Crystal; Space group; Case; Method; Remark; Surface energy [J/m2]
Pt3Au2Cu4; C2/m; (001) surface, 15.6 Å film; r2SCAN meta-GGA; -; 2.06
Rh₃Ru (0001) surface; P6₃/mmc, No. 194; t_film = 8.6 Å; GGA-PBEsol; -; 2.51
Tl₂RbF₇ (100) surface; Cmmm, No. 65; t_film = 10.3 Å; r2SCAN meta-GGA; -; 0.34
CdAgNaSe₂ (112̄0) surface; P3m1, No. 156; t_film = 8.7 Å; rMS-RPBEl; doubtful: it includes the strain energy of another functional's geometry; 0.20
Pt₂KCsO₄ (010) surface; Amm2, No. 38; t_film = 10.2 Å; MACE-MPA-0 (machine-learned potential); -; 0.15
AlZnZr₂ (010) surface; Amm2, No. 38; t_film = 8.4 Å; HSE12s; doubtful: it includes the strain energy of another functional's geometry; 1.87
AlY₂ (010) surface; Pnma, No. 62; t_film = 10.1 Å; r2SCAN meta-GGA; -; 1.18
WTa₅ (010) surface; Cmmm, No. 65; t_film = 20.8 Å; EAM (force field); -; 1.99
Ni₁₂Co₅Fe (100) surface; Cmmm, No. 65; t_film = 10.4 Å; PET-OMat-S (machine-learned potential); -; 2.52
ZnNb₂Hf₂ (110) surface; I4/mmm, No. 139; t_film = 9.4 Å; PET-OMAD-S (machine-learned potential); -; 1.81
La₅NS₄ (100) surface; R3̄m, No. 166; t_film = 13.6 Å; r²SCAN+D3(BJ); -; 1.42
AgEuSeF (101) surface; P4/nmm, No. 129; t_film = 11.1 Å; HSE06 hybrid DFT; doubtful: it includes the strain energy of another functional's geometry; 0.58